Within r²SCAN+D3(BJ)-ATM, tetragonal AlGaSe₅ [I4̄, tetragonal] (at p = 0.5 GPa) (remark: without LO-TO splitting) is found to have an ω_max(Γ) of 388 cm-1.

Within PET-OMat-S (machine-learned potential), monoclinic Sn₃Pb₃S₂Se₄ [C2, monoclinic] (biaxially strained by +1% in the (010) plane) (remark: without LO-TO splitting) is found to have an ω_max(Γ) of 176 cm-1.

monoclinic CuHg₂InTe₄ [Cm, monoclinic] was studied in DFT-r2SCAN (remark: without LO-TO splitting), where its ω_max(Γ) equals 166 cm-1.

trigonal Au₂Al₃ [P3̄m1, trigonal] was studied in DFT-HSE06 (remark: without LO-TO splitting), where its ω_max(Γ) equals 287 cm-1.